{"formula": "AuPd2In", "sg": "P-3m1", "xc": "GGA-PBEsol", "remark": "without LO-TO splitting", "highest-frequency Γ mode without LO–TO splitting [1/cm]": 219}
{"formula": "AlBP2", "sg": "#115", "xc": "PET-OMat-S (machine-learned potential)", "remark": "without LO-TO splitting", "highest-frequency Γ mode without LO–TO splitting [1/cm]": 670}
{"formula": "AuSn3", "sg": "Pm-3m", "xc": "PET-OMAD-S (machine-learned potential)", "remark": "without LO-TO splitting", "highest-frequency Γ mode without LO–TO splitting [1/cm]": 112}
{"formula": "TiTaN2", "sg": "P-3m1", "xc": "r2SCAN meta-GGA", "remark": "without LO-TO splitting", "highest-frequency Γ mode without LO–TO splitting [1/cm]": 517}